Task: estimate the scalar-relativistic Hartree-Fock result for an isolated neutral C–Br atom pair (lowest state found, impact parameter b = 0, vs. Ecm) (remark: not checked against measurements).
Answer: r_min at 1 eV 1.466 Å, r_min at 3 eV 1.386 Å, r_min at 10 eV 1.237 Å, r_min at 30 eV 1.054 Å, r_min at 100 eV 0.815 Å and r_min at 300 eV 0.580 Å

Q: What does LAK on r²SCAN geometries give for an O atom (bonded to 2 Ga and 1 Zn; 2.99 Å from the defect) at an O vacancy (charge +2; the missing O was bonded to 1 In, 1 Ga and 1 Zn; nearest metals Zn at 2.2 Å, Ga at 3.0 Å, Zn at 3.4 Å, In at 3.4 Å and Zn at 3.4 Å) in amorphous InGaZnO₄ with a low mass density of 5.24 g cm⁻³ (remark: such values missed their lab check; a learned potential made the glass; the structure isn't a minimum in HSE06; includes a lasting rearrangement of the glass)?
A: The C_Q(¹⁷O) is 5.85 MHz.

Q: What does rev-vdW-DF2 give for CH₃C-covered Si-terminated IrSi(011) (cell axes b < a < c) (in-plane cell area 1.57 nm²) (remark: not checked against measurements; the surface itself rearranges; lies above a mixture of thinner and denser layers in rev-vdW-DF2)?
A: The adlayer formation energy per adsorbate at 8.3/nm², with gaseous CH₄ and H₂ as reference states is 2.46 eV.

Task: estimate the r²SCAN+rVV10 result for a free-standing ZrO₂ slab (parent phase: monoclinic P21/c, orientation: (1̄11), cation layers: 10) (zero adsorbate coverage) (remark: not checked against measurements).
Answer: mean cation q_Bader (cation layer 1 from the surface, two-face average) 2.64 e, mean cation q_Bader (cation layer 2 from the surface, two-face average) 2.68 e, mean cation q_Bader (cation layer 3 from the surface, two-face average) 2.67 e, mean cation q_Bader (cation layer 4 from the surface, two-face average) 2.68 e and mean cation q_Bader (cation layer 5 from the surface, two-face average) 2.68 e

Q: What does rev-vdW-DF2 give for the reaction HCO* → CO* + H* on Al-terminated RuAl(100)?
A: The C–H distance in the transition state, breaking bond is 1.69 Å, the modulus of the imaginary harmonic frequency of the transition structure on a rigid slab is 266 cm^-1, the transition-state net Bader charge of the adsorbate is -1.00 e and the change in forward activation energy on including zero-point energy is -0.14 eV.

Task: estimate the one-shot HSE06 on r²SCAN+rVV10 orbitals and geometries result for a slab model of the tetragonal HfO₂ (101) surface (P42/nmc, free-standing, 6 cation layers) (indexing cell: 3.6 × 3.6 × 5.2 Å, surfaces: bare, defects per 45 Å² cell: 2 Sc_Hf and 1 V_O, dopant position: second cation layer) (remark: not checked against measurements; the doped film is only metastable; the k-mesh can miss a band edge).
Answer: depth of the valence band maximum below the vacuum level of the face near the dopants 6.98 eV, ionization energy I of the face farther from the dopants 7.90 eV, dopant-side electron affinity 1.51 eV, EEA at the face opposite the dopant side 2.43 eV and calculated energy band gap (counting any surface states) 5.47 eV

Q: What does rev-vdW-DF2 give for AsH3 adsorbed on bare W(110) (coverage 0.88 per nm², reacted: split into As (on W) and 3 × H (on W), 3 As-H bonds opened) (remark: the same calculation in r2SCAN+rVV10 missed its lab check; other products may be lower)?
A: The adsorption energy of the reacted state relative to the gas-phase molecule (negative if exothermic) is -5.05 eV.

Q: What does hybrid DFT (HSE06) give for a single O vacancy in the near-interface region of an amorphous Al₂O₃/(2̄01)-oriented β-Ga₂O₃ structure (3.1 Å into the β-Ga2O3 from interface 2, at a site bonded to 3 Ga, Fermi level at the VBM of β-Ga2O3, against O2 molecules) (remark: one site in one model; not checked against measurements)?
A: The formation energy for a defect charge of +2 is -1.98 eV, the formation energy for a defect charge of +1 is 1.62 eV and the formation energy for a defect charge of 0 is 4.71 eV.

Q: What does PBEsol (partly with r²SCAN force constants) + T-matrix give for substitutional Er in cubic diamond (C) (charge state -1) (remark: not checked against measurements; from a small supercell, whose images affect the defect strongly)?
A: The phonon frequency at the scattering resonance is 2.7 THz.

Task: estimate the r²SCAN+rVV10 result for the reaction O-H* + HfCpCl3 → O-Hf(C5H5)Cl2* + HCl (HfCpCl3 = trichloro(cyclopentadienyl)hafnium) on a-TiO₂ with a surface OH coverage of 4.1 per nm² (A = 1.46 nm² per cell) (remark: this method missed its lab check on barriers; one patch of a glass that a learned potential made).
Answer: activation barrier from the adsorbed state 0.65 eV and apparent activation energy relative to the separated reactants -1.17 eV

Q: What does harmonic transition-state theory on optB88-vdW//rev-vdW-DF2 give for the decomposition of adsorbed CH₂CHC to adsorbed CH₂ and CHC over Co/Si-terminated CoSi(100) with 15.4 preadsorbed silicon atoms per square nanometer (in-plane cell area 1.17 nm²) (remark: the same calculation in rev-vdW-DF2 missed its lab check on clean surfaces' barriers; the surface itself rearranges; the barrier may be too high, as the path starts above the reactants' lowest state)?
A: The log10 of the reverse rate coefficient in s⁻¹ per surface site at 300 °C, for unit coverages of the reacting species is -10.2.

Task: estimate the DFT (r2SCAN) result for a Re_Mg center in periclase (MgO).
Answer: rhenium Bader net charge at a total defect charge of +4 2.80 e, rhenium Bader net charge at a total defect charge of +3 2.50 e, rhenium Bader net charge at a total defect charge of +2 2.12 e, rhenium Bader net charge at a total defect charge of +1 1.60 e, rhenium Bader net charge at a total defect charge of 0 1.02 e and rhenium Bader net charge at a total defect charge of -1 0.42 e